compound & space group & case & theory & work function [eV] \\
\hline
Zr2Fe3Ge & P63/mmc & (0001) surface, ending in Zr over 3 Fe & r²SCAN & 2.64 \\